Simulation summary

When Ag at an interstitial site in fluorite calcium fluoride is calculated with HSE06 (remark: the guest may have taken a host atom's site; this charge state isn't settled), the closest silver–calcium distance, charge state -1 is 2.64 Å.